Calculated properties

[optB88-vdW//r²SCAN+rVV10] amorphous HfO2 with 6.7 OH per nm², tetrakis(dimethylamido)hafnium adsorbed on a full inhibitor layer of phenylphosphonic acid (bound by PhPO3H2 + OH* → PC6H5O3* + H* + H2O; 3.3 per nm²), 1.19 nm² cell (remark: not checked against measurements; one patch of a glass that a learned potential made): adsorption energy of the intact molecule, negative when bound = -1.29 eV